DFT results

With DFT-r2SCAN, we obtain for Ag7Al (P-1) a cell parameter a of 4.998 angstrom, a lattice parameter b of 5.004 angstrom and a length of lattice vector c of 5.772 angstrom.
Calculations on aluminum-site zinc (Zn$_{Al}$) (site 2 of 2) in KAlS$_2$ (No. 5) (1 in every 8 substituted) with DFT-r2SCAN yield a cell parameter a of 11.96 angstrom, a lattice parameter b of 7.103 angstrom, a length of lattice vector c of 5.827 angstrom, an average distance from the dopant site to its 4 nearest neighbors of 2.311 angstrom and a relative change in volume per atom of -0.274 %.
With DFT-PBEsol, we obtain for a (110) film of FeSi (about 14 Å thick) a cell parameter a of 2.733 angstrom, a lattice parameter b of 3.865 angstrom, a mean nearest-neighbour (NN) spacing of 2.329 angstrom and a thickness t measured between outermost atomic centres of 11.72 angstrom.
With DFT-r2SCAN, we obtain for tin-site niobium (Nb$_{Sn}$) in β-NaFeO2-type MgSnN$_2$ (1 in every 8 substituted) a cell parameter a of 5.933 angstrom, a lattice parameter b of 6.882 angstrom, a length of lattice vector c of 5.481 angstrom, an average distance from the dopant site to its 4 nearest neighbors of 1.961 angstrom and a relative change in volume per atom of 0.448 %.
Calculations on La$_2$PdZn (No. 11) with DFT-r2SCAN yield a cell parameter a of 6.120 angstrom, a lattice parameter b of 4.708 angstrom and a length of lattice vector c of 8.010 angstrom.
With DFT-PBEsol, we obtain for platinum-site gold (Au$_{Pt}$) in Tb$_2$PtAl$_6$Si$_4$ (No. 166) (1 in every 4 substituted) a cell parameter a of 4.137 angstrom, a length of lattice vector c of 50.33 angstrom, an average distance from the dopant site to its 8 nearest neighbors of 2.575 angstrom and a relative change in volume per atom of 0.296 %.
With DFT-r2SCAN, we obtain for indium-site silver (Ag$_{In}$) (14-fold site) in SrSc$_2$In$_3$ (No. 123) (1 in every 12 substituted) a cell parameter a of 3.644 angstrom, a length of lattice vector c of 11.45 angstrom, an average distance from the dopant site to its 14 nearest neighbors of 3.262 angstrom and a relative change in volume per atom of -0.950 %.
Calculations on Zn substituting for Al (site 1 of 4) in Al7PSb6 (I-4m2) (1 in 14) with DFT-r2SCAN yield a cell parameter a of 4.267 angstrom, a length of lattice vector c of 42.92 angstrom, an average distance from the dopant site to its 4 nearest neighbors of 2.636 angstrom and a relative change in volume per atom of -0.405 %.